First-principles data

MACE-MPA-0 (machine-learned potential) gives PbSc2GeO6 (R3) a lowest zone-center optical phonon frequency (negative if imaginary) of 77.36 cm⁻¹.
GGA-PBEsol predicts that ScZr$_{2}$Mg (I-4m2) has a lowest zone-center optical phonon frequency (negative if imaginary) of 92.36 cm⁻¹, a phonon-limited in-plane resistivity ρ$_{ab}$ at room temperature of 62.23 micro-ohm cm, a ρ$_{c}$ (phonon-limited, 300 K) of 95.73 micro-ohm cm, an EPC constant λ of 0.601 and an electron MFP at room temperature of 2.091 nm.
PET-OMAD-S (machine-learned potential) predicts that CaIrZn (Imma) has a lowest zone-center optical phonon frequency (negative if imaginary) of 73.50 cm⁻¹.
PET-OMat-S (machine-learned potential) predicts that MoSi2-type Ti$_{2}$Pd (I4/mmm) (under biaxial strain of -4.5% in the (100) plane, other dimensions fixed) has a lowest zone-center optical phonon frequency (negative if imaginary) of 180.9 cm⁻¹.